Formula; Symmetry; System; Theory; Remark; Result
H/Ge(110) surface, H-covered everywhere but the reaction site; -; reaction PH2C(CH3)3(g) → PHC(CH3)3* + H* (dissociative adsorption) at two bonded surface atoms (bare Ge and bare Ge), lateral cell area of 1.36 nm²; HSE06-D3(BJ)//r²SCAN+rVV10 with a ωB97M-V cluster correction; r2SCAN+rVV10 missed its lab check on barriers; "activation barrier (from the adsorbed state) 1.37 eV; transition-state energy (relative to the separated reactants) -0.06 eV; reverse barrier 1.43 eV"
single Ag atom on freestanding pristine monolayer 1H-WS2; -; -; r²SCAN+rVV10; this method missed its lab check; "binding energy (at its deepest site, against the free atom, positive if bound) 0.70 eV; energy relative to the free atom (at the transition state for passing through) 6.59 eV; energy relative to bulk Ag (at its deepest site) 2.46 eV; energy relative to bulk Ag (at the transition state for passing through) 9.76 eV"
Cu; Fm-3m; suspended (100)-oriented film, 1.43 nm in thickness,, 8 ML, T = 300 K, I ∥ [011], atomic-sphere projection; r2SCAN meta-GGA; -; "share of the ballistic conductance (layer 1 from the top) 11.8 %; share of the ballistic conductance (layer 2 from the top) 12.4 %; share of the ballistic conductance (layer 3 from the top) 12.7 %; share of the ballistic conductance (layer 4 from the top) 13.1 %"
low-density a-InGaZnO4 (ρ = 5.53 g/cm³); -; "O atom (bonded to 2 In, 1 Ga and 1 Zn; 2.93 Å from the defect) at an O vacancy holding two H (charge 0; as two H on metals; the missing O was bonded to 2 In and 2 Zn; nearest metals In at 2.0 Å, Zn at 2.2 Å, In at 2.3 Å, Zn at 2.5 Å and Zn at 3.5 Å)"; r2SCAN meta-GGA; "not checked against measurements; a learned potential made the glass; with the core hole its sign may differ"; "initial-state O 1s binding-energy shift (relative to its element's mean in the defect-free film) 0.40 eV; initial-state O 1s binding-energy shift (relative to the same atom without the defect) -0.05 eV"
electron-impact dissociative attachment of CHFCl gas forming CHF and Cl⁻; -; -; CCSD(T)//ωB97X-D3(BJ); not checked against measurements; thermochemical threshold energy at 0 K -0.17 eV
Si2N2O; Cmc21; Fe on Si's site, charge +1, spin 3/2, about C1 symmetry, nucleus: N with 2 Si at 1.74 to 1.76 Å and 1 Fe at 1.80 Å, 1.8 Å from the atom with the most spin; DD-PBE0 on HSE06 geometries; the ground state is unsure; "isotropic ¹⁴N hyperfine coupling a -1.13 MHz; axial ¹⁴N hyperfine coupling b (A∥ = a + 2b) 2.94 MHz; net spin on the atom (in its Voronoi cell) 0.029 electrons"
reaction of adsorbed Ta(CH3)2(NH)Cl2 with adsorbed H to form adsorbed Ta(CH3)(NH)Cl2 and CH4 on the N-terminated (10-11) surface of ε-TaN; -; -; harmonic transition-state theory on RPBE//rev-vdW-DF2; "a lower path, on which other bonds change too, may exist; a reactant or product has no intact minimum"; log10 of the backward rate constant in s⁻¹ (300 °C, per site at unit coverages) -11.6
a-SiO2 with an OH site density of 4.1 sites/nm²; -; reaction O-H* + SiH3(NSi2H6) → O-SiH2(NSi2H6)* + H2, 1.45 nm² supercell, gas pressure 10 Pa; transition-state theory on rev-vdW-DF2//r²SCAN+rVV10; "this method missed its lab check on sticking probabilities; one patch of a glass that a learned potential made; the slab has a lower form; with estimated vibrations"; log10 of the rate constant of the reaction from the adsorbed state in s⁻¹ (250 °C) -1.4
4H-SiC (P63mc) with P on 0.781% of the C sites (3.8×10²⁰ cm⁻³); -; periodic array of neutral dopants, site beside 4 Si (quasi-cubic), at the undoped r2SCAN lattice, site symmetry 3m, no spin-orbit coupling; TASK on r²SCAN geometries; not checked against measurements; computed band gap of the undoped host 2.955 eV
the reaction N2* → 2 N* on Mo(111); -; -; harmonic transition-state theory on r²SCAN+rVV10//rev-vdW-DF2; the same calculation in rev-vdW-DF2 missed its lab check on barriers; "log10 of the forward rate constant in s⁻¹ (200 °C) 11.0; log10 of the forward rate constant in s⁻¹ (300 °C) 11.4; log10 of the forward rate constant in s⁻¹ (400 °C) 11.7; log10 of the backward rate constant in s⁻¹ (300 °C, per site at unit coverages) -4.1; log10 of the reaction probability per collision from the gas (300 °C) 0.0"
CaF2; Fm-3m; H migration by the interstitial mechanism, path: the lowest for long-range travel, charge +1; r2SCAN meta-GGA; not checked against measurements; "lowest principal value of the saddle's elastic dipole less the ground state's orientation average (positive if it expands the crystal) -1.2 eV; middle principal value of the saddle's elastic dipole less the ground state's orientation average (positive if it expands the crystal) -0.7 eV; highest principal value of the saddle's elastic dipole less the ground state's orientation average (positive if it expands the crystal) 2.6 eV"
perovskite phase of BaTiO3; -; (111)-oriented film, in-plane lattice constants fixed to those of SrRuO3, space group R3m; DFT (PBEsol); not checked against measurements; "lowest zone-center optical phonon (20-atom cell, no LO-TO splitting) 105 cm-1; highest zone-center optical phonon (20-atom cell, no LO-TO splitting) 791 cm-1"
reaction H2O* + Cl* → HCl* + OH* on the Al/Sc-terminated Al3Sc(111) surface; -; -; r²SCAN+rVV10//rev-vdW-DF2; the same calculation in rev-vdW-DF2 missed its lab check; activation barrier from the separately adsorbed reactants 0.91 eV
two-atom system of uncharged Br and Pt in free space; -; classical trajectories on the repulsive branch of the lowest potential curve found, at the stated c.m. energy; scalar-relativistic MP2; not checked against measurements; "momentum-transfer cross section (at 100 eV) 4.83 Å²; momentum-transfer cross section (at 300 eV) 3.22 Å²; momentum-transfer cross section (at 1000 eV) 1.84 Å²; momentum-transfer cross section (at 3000 eV) 1.02 Å²"
KHgAs; P63/mmc; r2SCAN structure; LAK; "without dispersion, so weakly bound layers or chains may lie too far apart; its Fermi surface is small, so slight doping could change this greatly; it has a gap, or nearly one, in some functional, so may be no metal"; "ballistic conductance per area (across the (0001) plane) 0.00353 ×10¹⁵ S/m²; ballistic conductance per area (across the (10-10) plane) 0.0201 ×10¹⁵ S/m²; ballistic conductance per area (across the (11-20) plane) 0.0201 ×10¹⁵ S/m²; ballistic conductance per area (across the (10-11) plane) 0.0188 ×10¹⁵ S/m²"
ZrSiO4; I41/amd; interstitial copper (Cu(i)), at the chemical-potential limit giving the lowest formation energy, Δμ(Cu) = 0 eV (elemental reference); r²SCAN with HSE06 band edges; "a lower state may be missing; not checked against measurements"; "formation energy with Fermi level at valence band top (charge +2) -2.47 eV; formation energy with Fermi level at valence band top (charge +1) -0.39 eV; formation energy with Fermi level at valence band top (charge -1) 10.69 eV; formation energy with Fermi level in mid gap 2.83 eV"